| compound | space group | case | functional | ΔE_sub [eV] |
|---|---|---|---|---|
| As4 Ga6 P1 Sb1 | Pmm2 | Si on the As site (site 3 of 4), 1 in every 8 substituted | r2SCAN | 1.6 |